DFT results

According to HSE06 (partly with r²SCAN force constants) + T-matrix and Boltzmann transport, a beryllium substitutional in cubic diamond (C) (charge -2, no free-carrier scattering, 1e20 defects/cm³) (remark: the same calculation in r2SCAN missed its lab check on dopants that give free carriers; from a small supercell, whose images affect the defect strongly) has a lattice thermal conductivity suppression (1 − κL/κL,0) at room temperature of 43 % and an increase in inverse thermal conductivity at room temperature of 0.28 m K/kW.
According to r²SCAN + T-matrix and Boltzmann transport, Sn on Al's site in zinc-blende AlAs (F-43m) (charge +1, no free-carrier scattering, 1e20 defects/cm³) (remark: this method missed its lab check on dopants that give free carriers; the defect's scattering is probably a little low) has a lattice thermal conductivity suppression (1 − κL/κL,0) at room temperature of 61 % and an increase in inverse thermal conductivity at room temperature of 16 m K/kW.
At the PBEsol (partly with r²SCAN force constants) + T-matrix and Boltzmann transport level, a boron interstitial defect in cubic In2O3 (charge +3, no free-carrier scattering, 1e20 defects/cm³) (remark: the same calculation in r2SCAN missed its lab check on dopants that give free carriers; the defect's scattering is probably a little low) shows a lattice thermal conductivity suppression (1 − κL/κL,0) at room temperature of 28 % and an increase in inverse thermal conductivity at room temperature of 30 m K/kW.
According to PBEsol (partly with r²SCAN force constants) + T-matrix and Boltzmann transport, aluminum on the silicon site in 4H-SiC (4H polytype, hexagonal (h) Si site, charge -1, no free-carrier scattering, 1e20 defects/cm³, averaged over directions) (remark: the same calculation in r2SCAN missed its lab check on dopants that give free carriers; the defect's scattering is probably a little low) has a lattice thermal conductivity suppression (1 − κL/κL,0) at room temperature of 11 % and an increase in inverse thermal conductivity at room temperature of 0.28 m K/kW.
At the HSE06 (partly with r²SCAN force constants) + T-matrix and Boltzmann transport level, hafnium on the indium site in ZnInGaO4 (#160) (ordered model, charge +1, no free-carrier scattering, 1e20 defects/cm³, averaged over directions) (remark: the same calculation in r2SCAN missed its lab check on dopants that give free carriers; the defect's scattering is probably a little low; the real, disordered material conducts heat much less well; probably a little high, from the phonon mesh) shows a lattice thermal conductivity suppression (1 − κL/κL,0) at room temperature of 10 % and an increase in inverse thermal conductivity at room temperature of 4.4 m K/kW.
According to r²SCAN + T-matrix and Boltzmann transport, rhenium on the aluminum site in wurtzite AlN (neutral, 1e20 defects/cm³, averaged over directions) (remark: this method missed its lab check) has a lattice thermal conductivity suppression (1 − κL/κL,0) at room temperature of 71 % and an increase in inverse thermal conductivity at room temperature of 7.1 m K/kW.
According to r²SCAN + T-matrix and Boltzmann transport, Mg on In's site in zinc-blende InP (F-43m) (charge -1, no free-carrier scattering, 1e20 defects/cm³) (remark: this method missed its lab check on dopants that give free carriers; the defect's scattering is probably a little low; the change in the bonds probably reaches beyond the atoms calculated) has a lattice thermal conductivity suppression (1 − κL/κL,0) at room temperature of 50 % and an increase in inverse thermal conductivity at room temperature of 16 m K/kW.
At the PBEsol (partly with r²SCAN force constants) + T-matrix and Boltzmann transport level, a magnesium interstitial defect in zinc-blende Ge0.5Si0.5 (#216) (ordered model, charge +2, no free-carrier scattering, 1e20 defects/cm³) (remark: the same calculation in r2SCAN missed its lab check on dopants that give free carriers; the real, disordered material conducts heat much less well) shows a lattice thermal conductivity suppression (1 − κL/κL,0) at room temperature of 32 % and an increase in inverse thermal conductivity at room temperature of 4.3 m K/kW.
According to HSE06 (partly with r²SCAN force constants) + T-matrix and Boltzmann transport, B on Sb's site in AlSb (F-43m) (charge -2, no free-carrier scattering, 1e20 defects/cm³) (remark: the same calculation in r2SCAN missed its lab check on dopants that give free carriers; the defect's scattering is probably a little low) has a lattice thermal conductivity suppression (1 − κL/κL,0) at room temperature of 59 % and an increase in inverse thermal conductivity at room temperature of 21 m K/kW.
According to r²SCAN + T-matrix and Boltzmann transport, oxygen on the phosphorus site in zinc-blende AlP (#216) (charge -1, O relaxed off the site, no free-carrier scattering, 1e20 defects/cm³) (remark: this method missed its lab check on dopants that give free carriers; the defect's scattering is probably a little low) has a lattice thermal conductivity suppression (1 − κL/κL,0) at room temperature of 53 % and an increase in inverse thermal conductivity at room temperature of 11 m K/kW.
According to r²SCAN + T-matrix and Boltzmann transport, interstitial O in zinc-blende GaAs (F-43m) (charge -2, no free-carrier scattering, 1e20 defects/cm³) (remark: this method missed its lab check on dopants that give free carriers; the defect's scattering is probably a little low) has a lattice thermal conductivity suppression (1 − κL/κL,0) at room temperature of 46 % and an increase in inverse thermal conductivity at room temperature of 20 m K/kW.
At the r²SCAN + T-matrix and Boltzmann transport level, C on B's site in BN (F-43m) (neutral, 1 unpaired electron, 1e20 defects/cm³) (remark: this method missed its lab check; leaves out scattering by the defect's spin or reorientation) shows a lattice thermal conductivity suppression (1 − κL/κL,0) at room temperature of 29 % and an increase in inverse thermal conductivity at room temperature of 0.50 m K/kW.
According to r²SCAN + T-matrix and Boltzmann transport, V_Al in α-Al2O3 (#167) (charge -3, no free-carrier scattering, 1e20 defects/cm³, averaged over directions) (remark: this method missed its lab check on dopants that give free carriers; the defect's scattering is probably a little low; the change in the bonds probably reaches beyond the atoms calculated; a lower structure may have been missed; this charge state may not be the stable one) has a lattice thermal conductivity suppression (1 − κL/κL,0) at room temperature of 25 % and an increase in inverse thermal conductivity at room temperature of 8.3 m K/kW.
According to PBEsol (partly with r²SCAN force constants) + T-matrix and Boltzmann transport, Ti on Si's site in diamond cubic Si (Fd-3m) (neutral, 1e20 defects/cm³) (remark: the same calculation in r2SCAN missed its lab check; from a small supercell, whose images affect the defect strongly) has a lattice thermal conductivity suppression (1 − κL/κL,0) at room temperature of 57 % and an increase in inverse thermal conductivity at room temperature of 10 m K/kW.
According to PBEsol (partly with r²SCAN force constants) + T-matrix and Boltzmann transport, an aluminum interstitial defect in MgO (#225) (charge +3, no free-carrier scattering, 1e20 defects/cm³) (remark: the same calculation in r2SCAN missed its lab check on dopants that give free carriers; the defect's scattering is probably a little low) has a lattice thermal conductivity suppression (1 − κL/κL,0) at room temperature of 43 % and an increase in inverse thermal conductivity at room temperature of 14 m K/kW.
At the PBEsol (partly with r²SCAN force constants) + T-matrix and Boltzmann transport level, Sc on In's site in zinc-blende InAs (F-43m) (neutral, 1e20 defects/cm³) (remark: the same calculation in r2SCAN missed its lab check; the host's gap nearly or wholly closes in this functional) shows a lattice thermal conductivity suppression (1 − κL/κL,0) at room temperature of 41 % and an increase in inverse thermal conductivity at room temperature of 34 m K/kW.
According to r²SCAN + T-matrix and Boltzmann transport, chromium on the boron site in cubic BAs (neutral, 3 unpaired electrons, 1e20 defects/cm³) (remark: this method missed its lab check; leaves out scattering by the defect's spin or reorientation; rough, as an atom is too loosely held to be harmonic) has a lattice thermal conductivity suppression (1 − κL/κL,0) at room temperature of 96 % and an increase in inverse thermal conductivity at room temperature of 15 m K/kW.